Within GGA-PBEsol, Al$_2$ZnGeO$_6$ [R3] (using the Sc$_2$ZnGeO$_6$ cell parameters) is found to have a calculated E$_g$^dir of 2.632 eV.
Within HSE06, Ti$_2$N$_2$O [I4/mmm] (using the Zr$_2$N$_2$O cell parameters) is found to have a calculated E$_g$^dir of 2.165 eV.
La$_2$SeF$_2$Cl$_2$ [R-3m] (-2.4% strain applied along the [1-100] axis) was studied in HSE06+D3(BJ), where its calculated E$_g$^dir equals 3.563 eV, its strain energy equals 4.418 meV atom⁻¹ and its longitudinal stress in uniaxial tension (+) or compression (−) equals -2.738 GPa.
SnSi$_3$ [R3m] ((0001) plane strained biaxially by +1.6%) was studied in QSGW, where its calculated E$_g$^dir equals 1.006 eV.
Within r²SCAN+D3(BJ), zinc metatitanate (ZnTiO$_3$) [Cmc2$_1$] (+1.5% strain applied along the [010] axis) is found to have a calculated E$_g$^dir of 2.770 eV. Experimentally, unstrained ZnTiO3 (R-3) has a band gap of 3.1 eV.
lithium tetraselenophosphate (Li$_3$PSe$_4$) [P-43m] (using the Li$_3$PS$_4$ cell parameters) was studied in LDA, where its calculated E$_g$^dir equals 1.596 eV.
MgGaScSe2Te2 [No. 5] (lattice fixed to that of MgGaAlSe2Te2) was studied in GGA-PBEsol, where its calculated E$_g$^dir equals 1.497 eV.
Li$_2$Zn$_2$AsP [Cm] (under uniaxial strain of +2.4% in the [100] direction, other dimensions fixed) was studied in r²SCANh, where its calculated E$_g$^dir equals 1.826 eV.
Within r²SCAN, Ca$_4$SeS$_5$ [Cm] (using the Ba$_4$SeS$_5$ cell parameters) (remark: doubtful: a control may not isolate what it is meant to, or may not be quite as described) is found to have a calculated E$_g$^dir of 2.361 eV.
Within HISS+SOC, Ag2ZnPbSe4 [I-4] (on the lattice of Ag2ZnGeSe4) is found to have a calculated E$_g$^dir of 0.568 eV.
Within TASK, Al3As2Sb [P31m] is found to have a calculated E$_g$^dir of 2.237 eV.
Cd$_6$Se$_4$TeS [Cm] (using the Hg$_6$Se$_4$TeS cell parameters) was studied in HSE06, where its calculated E$_g$^dir equals 1.164 eV.
Within r²SCAN, Ga$_2$Al$_3$P$_3$As$_2$ [Imm2] (under an applied pressure of 1 GPa) is found to have a calculated E$_g$^dir of 1.883 eV.
Within HSE06, chalcopyrite copper aluminium diselenide is found to have a calculated E$_g$^dir of 2.286 eV. In experiments on CuAlSe2 (I-42d), the band gap is 2.67 eV (direct).
Ba$_2$AgCuS$_4$ [C2/m] (using the Sr$_2$AgCuS$_4$ cell parameters) was studied in HSE06, where its calculated E$_g$^dir equals 1.114 eV.
B1 magnesium selenide (-1.2% strain applied along the [001] axis) was studied in PBEsol+D3, where its calculated E$_g$^dir equals 2.663 eV. When unstrained MgSe (zinc blende, F-43m) is measured, the band gap is 4.05 eV (300 K).
hexagonal gallium sesquisulfide ((0001) plane strained biaxially by +2%) was studied in GW (G₀W₀@PBEsol), where its calculated E$_g$^dir equals 3.046 eV. In the lab, unstrained Ga2S3 (Cc) shows a band gap of 3.2 eV.
Within HSE06, Ga$_5$AlSb$_6$ [P3m1] is found to have a calculated E$_g$^dir of 0.850 eV.
MgCd$_2$ZnSO$_3$ [Pm] (+0.8% strain applied along the [010] axis) was studied in HSE06, where its calculated E$_g$^dir equals 1.763 eV, its strain energy equals 0.279 meV atom⁻¹ and its longitudinal stress in uniaxial tension (+) or compression (−) equals 0.705 GPa.
CsMg$_4$PAs$_2$ [P4/mmm] was studied in HSE06, where its calculated E$_g$^dir equals 1.998 eV, its harmonic average of the effective mass of holes over crystal directions equals 0.949 mₑ, its modulus of rigidity (Hill average) equals 19.74 GPa, its Hill-averaged Young's modulus equals 48.44 GPa, its stiffness matrix element C11 equals 84.95 GPa and its stiffness matrix element C12 equals 14.53 GPa.
TiSi$_2$C$_3$ [P3m1] (using the TaSi$_2$C$_3$ cell parameters) was studied in MS1, where its calculated E$_g$^dir equals 1.410 eV.
Within HSE06, Li$_3$AgCl$_4$ [I-42m] is found to have a calculated E$_g$^dir of 5.099 eV.
Within HSE06, ScAlN2 [P4/nmm] is found to have a calculated E$_g$^dir of 1.288 eV.
Ag$_2$CdSiSeTe$_3$ [Cm] ((100) plane strained biaxially by -1.2%) was studied in r²SCAN, where its calculated E$_g$^dir equals 0.737 eV.